First-principles data

Nb2WSi2 [P4/mbm] was studied in r²SCAN, where its formation energy equals -0.53 eV/atom.
Within SCAN+rVV10, WSnS4 [C2/m] (remark: doubtful: it includes the strain energy of another functional's geometry) is found to have a formation energy of -0.35 eV/atom.
LiAl2Pt3Pd6 [C2/m] was studied in PET-OMAD-S (machine-learned potential), where its formation energy equals -0.55 eV/atom.
PtTe5 [P2/m] was studied in vdW-DF3-opt2 (remark: doubtful: it includes the strain energy of another functional's geometry), where its formation energy equals -0.13 eV/atom.
LaAg [Pnma] was studied in GGA-PBEsol, where its formation energy equals -0.24 eV/atom.
K2NaLiPbO4 [Cm] was studied in r²SCAN, where its formation energy equals -1.48 eV/atom.
Y4C2Te [R-3m] was studied in GGA-PBEsol, where its formation energy equals -0.64 eV/atom.
Within HSE, vacancy-ordered double perovskite Rb2HfCl6 [Fm-3m] is found to have a formation energy of -2.14 eV/atom.
Within SevenNet-0 (machine-learned potential), SnIr2O6 [C2/m] (remark: doubtful: it includes the strain energy of another functional's geometry) is found to have a formation energy of -0.88 eV/atom.
CsMgBi [P4/nmm] was studied in PET-MAD-S 1.6 (machine-learned potential), where its formation energy equals -0.64 eV/atom.
BaAu5 [P6/mmm] was studied in GGA-PBEsol, where its formation energy equals -0.29 eV/atom.
FeCoPt3Ni4 [Cm] was studied in HSE, where its formation energy equals -0.37 eV/atom.
Within rVV10, IrSF [P3m1] is found to have a formation energy of -0.93 eV/atom.
Sr2Ag2Ga [C2/c] was studied in PET-MAD-S 1.6 (machine-learned potential), where its formation energy equals -0.35 eV/atom.
Within r²SCAN, Co2Cu5 [Immm] is found to have a formation energy of 0.14 eV/atom.
Lu6AsS4 [Cmcm] was studied in GGA-PBEsol, where its formation energy equals -1.69 eV/atom.